Simulation summary

Formula & Symmetry & Method & Remark & Result \\
\hline
+1.5% strained Os(0001) at 10000 Pa and 250 °C & - & RPBE & counted from water less hydrogen & energy of adsorbed oxygen -0.16 eV \\
tetragonal Al5 Bi1 Mn4 & No. 129 & DFT-r2SCAN & - & magnetic moment per atom 0.00 μ_B/atom \\
tetragonal Li1 Lu1 Te2 & No. 141 & DFT-HSE06 & - & theoretical lowest direct bandgap 1.61 eV \\
rhombohedral Ga1 N2 Sc1 & No. 160 & HSE06+D3 & - & theoretical energy band gap 3.40 eV \\